{"compound": "tetragonal MnCu2Ge", "space_group": "I4/mmm, No. 139", "system": "(111)-oriented surface", "method": "r2SCAN", "surface energy σ [J/m^2]": 1.11}